{"compound": "unsupported 6-cation-layer HfO2 (100) slab cleaved from the monoclinic P21/c phase", "system": "O-to-N exchange at 3:2, 1× per face per 27 Å² cell", "method": "r2SCAN+rVV10", "remark": "not checked against measurements", "mean Bader charge of the cations in cation layer 1, counted inward from the surface and averaged over the two faces [e]": 2.37, "mean Bader charge of the cations in cation layer 2, counted inward from the surface and averaged over the two faces [e]": 2.57, "mean Bader charge of the cations in cation layer 3, counted inward from the surface and averaged over the two faces [e]": 2.65}